First-principles data

## α-cristobalite SiO₂(101) surface with 4.9 single silanol groups/nm², reaction O-H* + BF3 → O-BF2* + HF (first ligand exchange), simulation box cross-sectional area: 1.63 nm2
transition-state theory on HSE06-D3(BJ)//r²SCAN+rVV10 with a ωB97M-V cluster correction results
remark: r2SCAN+rVV10 missed its lab check on barriers
log10 of the reaction rate per free site (s⁻¹) from the gas phase at 1 Torr and 100 °C: -0.5
log10 of the reaction rate per free site (s⁻¹) from the gas phase at 1 Torr and 200 °C: -0.3
log10 of the reaction rate per free site (s⁻¹) from the gas phase at 1 Torr and 300 °C: -0.2
log10 of the reaction rate per free site (s⁻¹) from the gas phase at 1 Torr and 400 °C: -0.1
log10(k/s⁻¹) from the adsorbed state at 100 °C: 2.9
log10(k/s⁻¹) from the adsorbed state at 200 °C: 4.8

## β-phase Si₃N₄ (0001) surface functionalized with fluorine at 6.0 atoms/nm² and NH at 6.0 groups/nm², etch step (*N)2SiF2 + CHF3(g) → (*N)SiF3 + *N(CHF2) (CHF3 breaking the Si-N back bond; once the site has reacted with 1 HF; the site also has a dative bond to *NH2), simulation box with 1.50 nm² in-plane area
transition-state theory on r²SCAN+rVV10 results
remark: this method missed its lab check on barriers
log10 of the reaction rate per free site in s⁻¹ from the gas phase at 1 Torr and 25 °C: -38.9
log10 of the reaction rate per free site in s⁻¹ from the gas phase at 1 Torr and 250 °C: -21.8
log10 of the reaction rate per free site in s⁻¹ from the gas phase at 1 Torr and 600 °C: -12.4
log10(k/s⁻¹) for barrier crossing from the adsorbed state at 25 °C: -32.8
log10(k/s⁻¹) for barrier crossing from the adsorbed state at 250 °C: -13.8
log10(k/s⁻¹) for barrier crossing from the adsorbed state at 600 °C: -3.7

## clean Si(001)-2×1, reaction B2H6(g) → BH3* + BH3* (dissociative adsorption; the two halves go to opposite ends of two neighbouring dimers) at whichever two nearby dimer atoms give the lowest path (bare Si and bare Si), 2.36 nm² cell
transition-state theory on RPBE//r²SCAN+rVV10 results
remark: r2SCAN+rVV10 missed its lab check on barriers
log10 of the reaction rate per free site in s⁻¹ from the gas at 1 Torr and 400 °C: 0.0
log10 of the reaction rate per free site in s⁻¹ from the gas at 1 Torr and 600 °C: 0.5
log10 of the reaction rate per free site in s⁻¹ from the gas at 1 Torr and 800 °C: 0.9
log10 of the reaction rate per free site in s⁻¹ from the gas at 1 Torr and 1000 °C: 1.2